Simulation summary

We ran MACE-MPA-0 (machine-learned potential) on CdPb4Se5 in I4/mmm (+2% biaxial strain in the (110) plane) and found that its E_strain is 6.383 meV atom⁻¹ and its ⟨σ∥⟩ (tension positive) is 1.603 GPa.